{"compound": "Al3Cu2Ru", "space_group": "P4/mmm, #123", "method": "DFT (r2SCAN)", "ratio of absorption cross-section to particle volume for a small sphere suspended in water at wavelengths of 400 to 700 nm [μm²/μm³]": 16, "ratio of absorption cross-section to particle volume for a small sphere suspended in water at wavelengths of 700 to 1350 nm [μm²/μm³]": 5.4}
{"compound": "Th2AcLaSb4", "space_group": "P2/m, #10", "method": "r2SCAN+rVV10", "intraband plasma frequency [eV]": 3.76, "√⟨v_F²⟩ [×10⁵ m/s]": 6.34, "ρλ [×10⁻¹⁶ Ω m²]": 22.6, "ħω_p,min [eV]": 3.65, "maximum plasma frequency [eV]": 3.88, "resistivity–mean free path product along the best axis [×10⁻¹⁶ Ω m²]": 21.6}
{"compound": "Zn4PtPd15", "space_group": "P4/mmm, #123", "method": "DFT (r2SCAN)", "average Bader charge of Pd [e]": -0.14, "average Bader charge of Pt [e]": -0.23, "average Bader charge of Zn [e]": 0.58}
{"compound": "AuSc2N", "space_group": "Cmcm, #63", "method": "DFT (r2SCAN)", "average Bader charge of Sc [e]": 1.68, "average Bader charge of Au [e]": -1.39, "average Bader charge of N [e]": -1.97}
{"compound": "Nb2MgRa3O9", "space_group": "P-3m1, #164", "method": "r2SCAN shifted to the HSE06 gap", "n_o(589 nm)": 2.18, "real part of the refractive index for E ∥ c at 589 nm": 2.15}
{"compound": "Ga2PbCl6", "space_group": "C2/c, #15", "method": "r2SCAN+rVV10", "E_hull [meV atom⁻¹]": 87, "atomisation energy per atom [eV atom⁻¹]": 3.13, "ρ [g cm⁻³]": 3.57, "ΔH_f (incl. SOC) [eV atom⁻¹]": -1.209}
{"compound": "Ag2Cu", "space_group": "P4/nmm, #129", "method": "DFT (r2SCAN)", "ε″ (interband, 0.5 eV)": 16, "ε″ (interband, 0.75 eV)": 7.6, "ε″ (interband, 1 eV)": 6.1, "ε″ (interband, 1.25 eV)": 2.2, "ε″ (interband, 1.5 eV)": 1.1, "ε″ (interband, 2 eV)": 2.1}
{"compound": "Mg2CuLiO4", "space_group": "C2/c, #15", "method": "DFT (r2SCAN)", "E_hull [meV atom⁻¹]": 65, "atomisation energy per atom [eV atom⁻¹]": 4.59, "ρ [g cm⁻³]": 4.10}
{"compound": "BaSc2F8", "space_group": "C2", "method": "DFT (r2SCAN)", "valence-band hole effective mass at an angle of 2° to the reciprocal axis a* [mₑ]": 5.9, "m_h at 2° to [001] [mₑ]": 23, "hole mass along the b-axis [mₑ]": 24}
{"compound": "InRh5Ta4", "space_group": "P4/mmm, #123", "method": "DFT (r2SCAN)", "mean Bader atomic volume of tantalum [Å³]": 13.8, "mean Bader atomic volume of rhodium [Å³]": 17.5, "mean Bader atomic volume of indium [Å³]": 15.2}
{"compound": "C9H12BIO5", "space_group": "P-1, #2", "method": "r2SCAN+rVV10", "pressure coefficient of the band gap dE_g/dP [meV/GPa]": -95.5, "calculated band-gap deformation potential dE_g/d ln V [eV]": 1.31, "calculated change in the smallest direct energy gap per unit volumetric strain [eV]": 1.40, "bulk modulus [GPa]": 13.7}
{"compound": "Gd3Si2S8Br", "space_group": "C2/c, #15", "method": "DFT (r2SCAN)", "n(Gd 5d) per atom summed over filled states": 1.7, "n(Gd 4f) per atom summed over filled states": 7.1, "centroid of the occupied Gd 4f PDOS (E_VBM = 0) [eV]": -4.60, "n(Si 3p) per atom summed over filled states": 2.2, "n(S 3p) per atom summed over filled states": 4.7, "centroid of the occupied S 3p PDOS (E_VBM = 0) [eV]": -2.23}
{"compound": "Al4Mn3", "space_group": "C2/m, #12", "method": "DFT (r2SCAN)", "intraband plasma frequency [eV]": 3.12, "√⟨v_F²⟩ [×10⁵ m/s]": 3.20, "ρλ [×10⁻¹⁶ Ω m²]": 18.1, "ħω_p,min [eV]": 2.19, "maximum plasma frequency [eV]": 3.89, "resistivity–mean free path product along the best axis [×10⁻¹⁶ Ω m²]": 12.3}
{"compound": "Pt6FeY", "space_group": "P4/mmm, #123", "method": "DFT (r2SCAN)", "orbital-resolved DOS at E_F for Y 4d (eV⁻¹ per Y atom)": 0.21, "orbital-resolved DOS at E_F for Fe 3d (eV⁻¹ per Fe atom)": 0.25, "orbital-resolved DOS at E_F for Pt 5d (eV⁻¹ per Pt atom)": 0.65}
{"compound": "Pd3RhMn4", "space_group": "Pmmm, #47", "method": "DFT (r2SCAN)", "main component V_zz of the EFG tensor at Rh [×10²¹ V/m²]": 3.08, "asymmetry parameter η of the Rh EFG tensor": 0.32}
{"compound": "PdPrP", "space_group": "P63/mmc, #194", "method": "DFT (r2SCAN)", "ε″ (interband, 0.5 eV)": 2.9, "ε″ (interband, 0.75 eV)": 2.4, "ε″ (interband, 1 eV)": 2.7, "ε″ (interband, 1.25 eV)": 8.5, "ε″ (interband, 1.5 eV)": 29, "ε″ (interband, 2 eV)": 16}
{"compound": "ZrTi6Mo2", "space_group": "P-3m1", "method": "DFT (r2SCAN)", "Mo NQCC (absolute value) [MHz]": 5.82, "highest Mo NQR frequency [MHz]": 1.75}
{"compound": "CrW3", "space_group": "Fm-3m, #225", "method": "DFT (r2SCAN)", "local magnetic moment on Cr [μB]": 0.50}
{"compound": "AcBa5S6", "space_group": "C2/m, #12", "method": "r2SCAN+rVV10", "calculated band-gap energy [eV]": 0.00}
{"compound": "Ni2LaO4", "space_group": "C2/c, #15", "method": "r2SCAN+U", "electron effective mass at 5° from the normal to the bc plane [mₑ]": 0.56, "electron effective mass along b [mₑ]": 0.70, "conduction-band effective mass at 5° from the c axis [mₑ]": 3.8}
{"compound": "Ca2Cu(PO4)2", "space_group": "P-1", "method": "r2SCAN+U", "local magnetic moment on Cu [μB]": 0.73}
{"compound": "CsSb2F7", "space_group": "C2/c, #15", "method": "r2SCAN + SOC", "valence-band spin splitting [meV]": 0.00, "valence-band spin-splitting strength α_v [eV Å]": 0.00, "spin-orbit-induced spin splitting in the conduction band [meV]": 0.00, "CB spin-splitting coefficient α [eV Å]": 0.00}
{"compound": "C13H18ClNO", "space_group": "P-1", "method": "r2SCAN+rVV10", "N NQCC (absolute value) [MHz]": 6.64, "highest N NQR frequency [MHz]": 6.11, "main component V_zz of the EFG tensor at Cl [×10²¹ V/m²]": 50.6, "asymmetry parameter η of the Cl EFG tensor": 0.02, "Cl NQCC (absolute value) [MHz]": 100, "highest Cl NQR frequency [MHz]": 50.0}
{"compound": "Zr4AmCe3O14", "space_group": "R-3m, #166", "method": "r2SCAN+U", "abs(m_spin) on Ce (SOC) [μB]": 0.92, "abs(m_spin) on Am (SOC) [μB]": 5.24, "net spin moment with SOC [μB per formula unit]": 8.81}
{"compound": "TiInSr2S5", "space_group": "Cmc21, #36", "method": "r2SCAN shifted to the HSE06 gap", "refractive index in the long-wavelength limit": 2.28, "ε_∞": 5.20, "optical constant n at 589 nm": 2.39, "optical birefringence (λ → ∞)": 0.065, "birefringence (λ = 589 nm)": 0.125, "direct absorption edge (α = 1 μm⁻¹) [eV]": 2.53}
{"compound": "HfCrCuS4", "space_group": "P2/m, #10", "method": "DFT (r2SCAN)", "main component V_zz of the EFG tensor at Cr [×10²¹ V/m²]": -1.13, "asymmetry parameter η of the Cr EFG tensor": 0.97, "Cr NQCC (absolute value) [MHz]": 4.11, "highest Cr NQR frequency [MHz]": 2.36, "main component V_zz of the EFG tensor at Hf [×10²¹ V/m²]": -3.66, "asymmetry parameter η of the Hf EFG tensor": 0.10}
{"compound": "Al3RhCo2", "space_group": "P4/mmm, #123", "method": "DFT (r2SCAN)", "ε″ (interband, 0.5 eV)": 48, "ε″ (interband, 0.75 eV)": 32, "ε″ (interband, 1 eV)": 23, "ε″ (interband, 1.25 eV)": 21, "ε″ (interband, 1.5 eV)": 18, "ε″ (interband, 2 eV)": 15}
{"compound": "PdCoF6", "space_group": "R-3, #148", "method": "r2SCAN+U shifted to the HSE06 gap", "calculated optical absorption onset relative to E_g [eV]": 0.13, "direct absorption edge (α = 10 μm⁻¹) [eV]": 2.33, "direct optical absorption coefficient α at λ = 589 nm [per μm]": 0.00, "ideal solar cell efficiency for a 0.5 μm thick absorber with direct absorption only [%]": 15.3}
{"compound": "Al9Mg2Sr", "space_group": "R-3m, #166", "method": "DFT (r2SCAN)", "shear modulus G [GPa]": 23.3, "Young's modulus E [GPa]": 62.3, "Poisson coefficient": 0.34, "ρ [g cm⁻³]": 2.69, "bulk modulus [GPa]": 64.7, "universal anisotropy index A^U": 0.57}
{"compound": "Bi2TlRb2Cs", "space_group": "Ibam, #72", "method": "r2SCAN+rVV10", "first-neighbor distance r(Tl–Bi) [Å]": 3.06, "first-neighbor distance r(Rb–Bi) [Å]": 3.66, "first-neighbor distance r(Cs–Bi) [Å]": 3.88}
{"compound": "InBr2Cl", "space_group": "Cm", "method": "r2SCAN+rVV10 shifted to the HSE06 gap", "direct absorption edge (α = 1 μm⁻¹) [eV]": 3.99, "calculated optical absorption onset relative to E_g [eV]": 0.09, "direct absorption edge (α = 10 μm⁻¹) [eV]": 4.48, "direct optical absorption coefficient α at λ = 589 nm [per μm]": 0.00, "ideal solar cell efficiency for a 0.5 μm thick absorber with direct absorption only [%]": 0.0}
{"compound": "VAgF6", "space_group": "C2/m, #12", "method": "DFT (r2SCAN)", "hole mass along the b-axis [mₑ]": 1.4, "hole mass parallel to the c-axis [mₑ]": 1.6}